Calculations on the reaction [C2H5O]* + HfCl4 → Cl* + [C2H5O]HfCl3* at a full inhibitor layer of ethanol (bound by EtOH → C2H5O* + ½ H2; 5.7 per nm²), less one molecule per cell, on clean Ru(0001) (1.57 nm² supercell, gas pressure 10 Pa) with transition-state theory on optB88-vdW//r2SCAN+rVV10 (remark: not checked against measurements; an unconfirmed saddle; with estimated vibrations) yield a decadic logarithm of the reverse reaction rate constant, k in s⁻¹, at 250 °C of 11.2 and a log10 of the reactive sticking coefficient at 250 °C of 0.0.
With r2SCAN+rVV10, we obtain for a C atom (in C6H16HfN2; bonded to 2 H, N and C; C-N 1.45 Å, C-C 1.52 Å) of the adsorbed product of the step O-H* + O-Hf(NEtMe)3* → (O)2Hf(NEtMe)2* + HNEtMe (earlier: Hf(NEtMe)4 binds at O-H and loses NEtMe as HNEtMe) on hydroxylated (0001) surface of α-Al₂O₃ with a bridging OH density of 15.3 nm⁻² (surface concentration Γ = 0.73 nm⁻²) (remark: the product may have lower forms) a bonded C–H distance of 1.10 Å and a height above the topmost non-hydrogen atom of the adsorbate-free surface of 3.5 Å.
Calculations on TaI⁻ formation by electron attachment to gas-phase TaOI with loss of a neutral oxygen atom with r2SCAN-D4//ωB97X-D3(BJ) (remark: not checked against measurements; a ground state's spin is unsure) yield a thermochemical onset at 0 K of 6.92 eV.
With harmonic transition-state theory on RPBE//rev-vdW-DF2, we obtain for CoCl_ads + H_ads -> Co_ads + HCl_ads on CoSi₂(111) (Si-terminated) a log10 of the forward rate constant in s⁻¹ at 200 °C, per site at unit coverages of 1.2, a log10 of the forward rate constant in s⁻¹ at 300 °C, per site at unit coverages of 3.4, a log10 of the forward rate constant in s⁻¹ at 400 °C, per site at unit coverages of 5.0 and a log10 of the backward rate constant in site⁻¹ s⁻¹ at 300 °C and unit coverages of 9.4.
Calculations on the gas-phase reaction RhCp(chd) → Rh(chd) + Cp (chd: 1,3-cyclohexadiene) with a collision-limit estimate on ωB97M(2)//PBE0-D3(BJ) (remark: not checked against measurements; far from the other functionals; a structure keeps a stray imaginary mode) yield a log10(k∞,max/s⁻¹) at 200 °C of -33.1, a log10(k∞,max/s⁻¹) at 300 °C of -23.7 and a log10(k∞,max/s⁻¹) at 400 °C of -17.1.
Calculations on a vacuum-separated HfO₂ (001) slab containing 6 cation planes and constructed from the tetragonal structure (space group P42/nmc) (indexing cell 3.6 Å × 3.6 Å × 5.2 Å, O-to-NH substitution density of 1 per 25 Å² per side) with r2SCAN+rVV10 (remark: not checked against measurements; it may have no barrier to the lower form; only metastable) yield an ECN of cation layer 1 from each surface, averaged over the two sides of 4.8, an ECN of cation layer 2 from each surface, averaged over the two sides of 6.1 and an ECN of cation layer 3 from each surface, averaged over the two sides of 6.4.
Calculations on interstitial N in 4H-SiC (P63mc) (in the lowest form on its migration path) with GGA-PBEsol (remark: a rival form or path lies close; not checked against measurements) yield a lowest of the three principal elastic dipole components, charge -1, Fermi level pinned to the VBM (positive = lattice dilation) of 5.5 eV, a middle principal elastic dipole moment at charge -1, Fermi level at VBM (sign convention: positive expands the crystal) of 6.4 eV and a maximum eigenvalue of the elastic dipole tensor P_ij for q = -1 and E_F = E_VBM (positive = expansive) of 31.2 eV.
Calculations on CH₃CH(ads) → CH₃C(ads) + H(ads) on Al₃Sc(111) with mixed Al/Sc termination with harmonic transition-state theory on r2SCAN+rVV10//rev-vdW-DF2 (remark: the same calculation in rev-vdW-DF2 missed its lab check on barriers) yield a log₁₀ of the forward rate constant k_f (s⁻¹) at 200 °C of 0.0, a log₁₀ of the forward rate constant k_f (s⁻¹) at 300 °C of 2.4, a log₁₀ of the forward rate constant k_f (s⁻¹) at 400 °C of 4.1 and a log10 of the backward rate constant in site⁻¹ s⁻¹ at 300 °C and unit coverages of 6.7.
With ωB97X-D3(BJ), we obtain for the reactant complex of the gas-phase insertion MoCl5 + SiF2 → Mo(SiClF2)Cl4 (doublet) a distance between the Mo and Cl atoms whose bond is broken in the reaction of 2.44 Å, a Mo-Cl Mayer bond order (bond broken by the reaction) of 0.74, a distance between the Mo and Si atoms that become bonded in the reaction of 3.31 Å, a Mayer bond order of the Mo–Si bond formed in the reaction of 0.06, a distance between the Si and Cl atoms that become bonded in the reaction of 2.50 Å and a Mayer bond order of the Si–Cl bond formed in the reaction of 0.47.
With DD-RSH-CAM, we obtain for a Hf-for-Li substitution (Hf_Li) in rhombohedral LiNbO₃ (No. 161) (remark: spin-orbit coupling matters here, and is left out; less sure for a partly filled d or f shell) an ε(3+/2+) − E_v of 4.97 eV and an E_c − ε(3+/2+) of 1.32 eV.
With scalar-relativistic Hartree-Fock, we obtain for an isolated pair of neutral Si and Ge atoms (lowest electronic state found, classical scattering by the repulsive part of the potential, by centre-of-mass energy) (remark: not checked against measurements) a momentum-transfer cross section at 100 eV of 3.18 Å², a momentum-transfer cross section at 300 eV of 1.84 Å², a momentum-transfer cross section at 1000 eV of 0.944 Å² and a momentum-transfer cross section at 3000 eV of 0.437 Å².
Calculations on Ga/P co-substituted anatase TiO₂ with 1 Ga and 1 P on the Ti sublattice per 8 f.u. (most stable of the configurations tested, unstressed, P1 space group, axes in the ideal anatase setting with a ≤ b) with LDA (remark: the same calculation in PBEsol on the r2SCAN+rVV10 structure missed its lab check) yield an optical dielectric constant along the a axis of 6.07, an ε_∞ along b of 5.63 and an optical permittivity ε_∞ along c of 4.87.